| crystal | symmetry | case | functional | remark | result |
|---|---|---|---|---|---|
| hydrogen interstitial defect in a-In-Ge-O, In/Ge = 5/1 | - | 155-atom sample no. 4 | HSE06 (relaxed in HSE06) + transition-state theory with r2SCAN prefactors | a learned potential made the glass; the activation energy is too high, to judge by measurements on In-Ga-Zn oxides | activation energy of the defect's diffusivity (charge +1, 100 to 400 °C) 1.13 eV; log10 of the diffusivity's Arrhenius prefactor in cm²/s (charge +1, 100 to 400 °C) -2.0 |
| gaseous SnMe2(OH) | - | name: hydroxodimethyltin | binary-encounter-Bethe (BEB) theory on Hartree-Fock orbitals with an ωB97M-V threshold | this method missed its lab check | peak total electron-impact ionization cross section 11.6 Å² |
| In-O bond breaking by acid hydrolysis (H$_3$O⁺, aqueous) in the In(OH)$_2$(H$_2$O)-OIn(OH)$_2$(H$_2$O) cluster model of In$_2$O$_3$ | - | 3 further explicit waters, etchant at 1 mol/L, hydrolysis | ωB97M-V/SMD//B3LYP-D4 | this method missed its lab check; the metal has fewer neighbors than in many solids, so may react far more easily than its film; the metal may hold too few waters; ωB97M-V's barriers on metals are below measured ones; forms with a further bridge, which can be much lower, were left out | Gibbs energy barrier at 25 °C (largest rise from the reactants or any minimum reached first) 43.7 kJ/mol; log10 of the Eyring rate per bond in s⁻¹ (25 °C, 1 mol/L of etchant) 5.1 |
| amorphous In-Ga-Zn oxide (In:Ga:Zn = 1:4:1) | - | O atom (bonded to 1 In and 2 Ga; to 1 In, 2 Ga and 1 Zn without the defect; 3.42 Å from the defect) at interstitial H (charge -1; as a hydroxyl; nearest metals Ga at 2.5 Å, Ga at 2.5 Å, Ga at 2.7 Å, Ga at 2.9 Å and Zn at 2.9 Å) | r²SCAN | such values missed their lab check; a learned potential made the glass; metals trap two of the electrons, and in HSE06 such forms are almost never as stable as charge +1; includes a lasting rearrangement of the glass | quadrupole coupling C_Q of ¹⁷O 4.34 MHz; field-gradient asymmetry η 0.64 |
| hydroxylated α-cristobalite SiO$_2$(101) (single silanols, 4.9 OH/nm²) | - | band of the torsion of OH bonded to Si (one mode per cell) at the reacting site before the step O-MoCl4* + N2H4 → O-MoCl3(NHNH2)* + HCl (earlier: MoCl5 binds at O-H and loses Cl as HCl), 1.6 nm² cell | PBEsol | not checked against measurements | infrared intensity (per cell, field normal to the surface) 7.2 km/mol |
| cleavage of the Si(OH)F-Si back bond (the Si-Si bond) by aqueous HF and H$_3$O⁺ on an edge of a ten-atom Si cluster capped with H, representing a Si(100) face | - | 3 further explicit waters, etchant at 1 mol/L, its parts already together, associative path | LC-ωPBE-D3(BJ)/SMD//B3LYP-D4 | this method missed its lab check; the change with temperature is unreliable | log10 of the Eyring rate per bond in s⁻¹ (80 °C, 1 mol/L of preassociated etchant) -4.6 |
| β-Si3N4 | P63/m | interstitial Rh, charge 0, spin 1/2, about C1 symmetry, nucleus: N with 3 Si at 1.75 to 1.76 Å and 1 Rh at 2.41 Å, 2.41 Å from the atom with the most spin | HSE06 | - | net p spin on the atom (in its PAW sphere) 0.036 electrons |
| amorphous Nb2O5 | - | one triplet O2 molecule, at one cell's bottleneck, centred 1.9 Å from the nearest atom of the undisturbed glass, closest contact O to O 2.32 Å | r2SCAN on r2SCAN+rVV10 geometries | not checked against measurements; a learned potential made the glass; the search can miss sites where the gas takes an electron or reacts; what the saddle joins is unconfirmed; the top is approximate, as no saddle converged | barrier to permeation (highest point of the easiest path through the glass, relative to the free gas) 2.38 eV; barrier to diffusion (highest point of the easiest path through the glass, relative to the lowest site) 2.18 eV |
| B1 MgO | - | Ni$_{Mg}$ defect, net spin 0 μB at charge +2 and 1 μB at charge +1 | HISS | this method missed its lab check | transition level above valence band (+2/+1) 0.82 eV; transition level below conduction band (+2/+1) 6.99 eV |
| non-crystalline In–Ga–Zn oxide with [In]:[Ga]:[Zn] = 1:2:1 | - | O atom (of a hydroxyl; neighbours Ga at 1.89 Å (which has 4 O), In at 2.23 Å (6 O); H at 0.975 Å; 0.98 Å from the defect) at interstitial H (charge +1; as a hydroxyl; nearest metals Ga at 2.5 Å, In at 2.7 Å, In at 3.0 Å, Zn at 3.0 Å and Ga at 3.1 Å) | r2SCAN with half a core hole | such values missed their lab check; a learned potential made the glass | shift of the onset of the O K-edge absorption (relative to the same atom without the defect) 2.40 eV; shift of the centroid of the O K-edge absorption (relative to the same atom without the defect) 1.45 eV |
| CaMgSi$_2$O$_6$ in the amorphous state | - | reaction Si-O + HF → Si-F + H-O of one molecule with one Si-O bond, at one 1.62 Å bond picked for a low transition state, with the attacked Si bonded to 4 O, and the leaving O to 1 Si and 2 Mg at angles of 110° and 120° to the bond | r2SCAN+rVV10 | a learned potential made the glass; other bonds change too; the highest of 2 saddles; the attacked bond doesn't fully break | zero-point correction to the transition-state energy (relative to the free gas and the empty glass) 0.05 eV |
| α-Al$_2$O$_3$ | - | Ag$_{Al}$ defect, charge +1, spin 1/2, about C1 symmetry, nucleus: O with 3 Al at 1.87 to 1.99 Å and 1 Ag at 1.97 Å, 1.97 Å from the atom with the most spin, mean of 2 alike | r2SCAN on HSE06 geometries | in a test radical the isotropic part was over 25% off the all-electron value | isotropic ¹⁷O hyperfine coupling a -18.4 MHz; axial ¹⁷O hyperfine coupling b (A∥ = a + 2b) -8.30 MHz |